Calculated properties

Calculations on the gas-phase reaction Co(iPr-dad)2 → Co(iPr-dad) + iPr-dad (iPr-dad: 1,4-diisopropyl-1,4-diazabutadiene) with rev-vdW-DF2//PBE0-D3(BJ) (remark: not checked against measurements; a ground state's spin is unsure) yield a 298 K enthalpy of reaction of 308.3 kJ mol⁻¹.
Calculations on a Ga atom (bonded to 4 O at 1.80 to 1.90 Å) in low-density amorphous InGaZnO4 (4.75 g/cm³) (pristine structure from quench run 2) with HSE06 on r2SCAN geometries (remark: such values missed their lab check; a learned potential made the glass) yield a C_Q(⁷¹Ga) of 20.9 MHz.
With r2SCAN, we obtain for an O atom (bonded to 4 Zn at 1.91 to 2.02 Å) (the higher in coupling of 2 such) in amorphous Ga-Zn oxide (Ga:Zn = 1:5) (defect-free, quenched sample 2) (remark: such values missed their lab check; a learned potential made the glass) a ¹⁷O quadrupolar coupling constant C_Q of -1.61 MHz and an EFG tensor asymmetry of 0.64.
With ωB97X-D3(BJ), we obtain for the gas-phase oxidative addition RhCl(PF3)2 + SiH4 → RhH(SiH3)Cl(PF3)2 a Hirshfeld stockholder charge of the first reactant's rhodium atom of 0.13 e, a reacting Si-H bond distance in reactant 2 of 1.48 Å, a Mayer's bond order for the reacting silicon-hydrogen bond in the second-listed reactant of 0.96 and a Hirshfeld partial charge on the Si atom of the second reactant of 0.29 e.